Simulation summary

At the r²SCAN level, the point defect Ga_Mn (11-fold site) in Ge1 Mn2 (P63/mmc, hexagonal) (1 in every 24 substituted) shows a N(E) within ~0.4 eV of EF of 0.553 states/eV per atom, a spin polarisation of the electronic states near the Fermi level of -27.70 %, a total spin magnetic moment of the cell of 74.44 μ_B and a maximum local spin moment of 3.571 μ_B.
At the MS-B86bl level, C1 Si2 Sn1 (P2/m, monoclinic) shows an atomic volume of 18.7 Å3/atom.
According to r²SCAN, MgNb2Ir3 (P4/mmm) has an atomic volume of 15.6 Å3/atom.
At the mTASK level, Hf1 N4 O2 Zr3 (Amm2, orthorhombic) (remark: doubtful) shows a directionally averaged hole effective mass (harmonic mean) of 0.858 m₀.
At the PBEsol level, Zn4Se3Te (I-42m) shows an E_f of -0.59 eV per atom.
According to r²SCAN, the point defect v_Si⁰ (site 4 of 10) in Ge1 Si10 Sn3 (R3m, rhombohedral) (relative to the pure elements, supercell of 42 atoms) (remark: doubtful: a label or description may not fit the structure that was computed) has a defect formation energy of 3.53 eV.
According to HSE06, the (10-10) Co1 Ge1 Ti1 surface (P63mc, hexagonal) (13.7 Å thick) has a computed band gap of 0.00 eV.
At the MACE-MPA-0 (machine-learned potential) level, the (100) Au5 Ba2 Ga1 surface (I4mm, tetragonal) (13.0 Å thick) (remark: doubtful: the cells may differ in a second way, such as a distortion that only some of them made, so their differences needn't come from the stated change) shows a γ_surf of 0.56 J/m2.
According to HSE12s, MgCd4S3Te2 (I-4m2) has a computed band gap of 1.77 eV.
According to r²SCAN, the point defect Sb_Si (site 3 of 4) in Ni3 Si4 Ti1 (Pmc21, orthorhombic) (x_Sb = 6.25%) has a N(E) within ~0.4 eV of EF of 0.412 states/eV per atom.
According to r²SCAN+rVV10, the (110) Fe1 Pt2 W1 surface (P4/mmm, tetragonal) (5.8 Å thick) has a total magnetic moment per atom of 0.82 μB/atom.
At the LDA level, a (110) film of In2Te (about 12 Å thick, with Ag for the outermost In) shows a N(E) within ~0.2 eV of EF of 0.188 states/eV per atom.
According to HSE06, Ba2 Cr1 Nb1 O6 (Fm-3m, cubic) (remark: not the ground state) has an atomic volume of 12.9 Å3/atom.
At the PBEsol level, the (11-20) La4 S1 Te3 surface (R-3m, rhombohedral) (6.5 Å thick) shows a N(E) within ~0.2 eV of EF of 0.595 states/eV per atom.
At the MS0 level, the point defect N_C⁰ in C1 N1 O2 Y4 (I4/mmm, tetragonal) (calculated in a cell of 32 atoms) shows a N(E) within ~0.4 eV of EF of 0.207 states/eV per atom.
According to HSE06, HgZn2S3 (P3m1) has a computed band gap of 1.71 eV.